LDA gives the (010) surface of Pt2AuAg (C2/m) (4.2 Å film) (remark: doubtful: it includes the strain energy of another functional's geometry) a surface formation energy of 2.30 J/m². GGA-PBEsol predicts that ordered ZnSi0.5Ge0.5As2 (I-4) has a ΔE_f of -0.15 eV atom⁻¹. HSE06 gives nitrogen on the oxygen site in HCdOCl (P63mc) (1 out of 8) a theoretical largest E_g near the Fermi energy of 2.556 eV, a theoretical occupied-unoccupied gap of 0.000 eV, a net spin magnetisation per cell of 1 μB and a largest on-site spin moment of 0.543 μB. GGA-PBEsol gives the (110) surface of Heusler MnNi2Sn (Fm-3m) (6.3 Å film) a WF of 4.57 eV.